Simulation summary

## h-boron nitride, Mg substituting for B complexed with antisite N on the B sublattice, at the measured lattice, charge +1, atom: Mg with 4 N at 1.88 to 2.16 Å, part of the defect
r2SCAN meta-GGA results
Bader charge of Mg (ground state): 1.62 e